{"compound": "RuNi₂Ge", "space_group": "Fm-3m", "method": "SCAN", "ΔE_f [eV/atom]": 0.10}